Calculated properties

- K3GaWN4 (Pnna): DFT (PBEsol) magnetic moment per atom 0.00 Bohr magnetons per atom
- CsTi2Ir8Sb2 (Amm2): DFT (r2SCAN) density 11.62 g cm⁻³, ΔE vs. competing phases 448 meV per atom, cohesive energy 5.73 eV per atom, DOS at EF 0.50 per eV per atom